With r2SCAN meta-GGA, we obtain for a neutral Ti vacancy in Ti2AlC MAX phase (space group P63/mmc) (Ti-rich) (remark: ends as Al on Ti's site beside a vacancy of Al) a change in net magnetisation of 0.0 Bohr magnetons.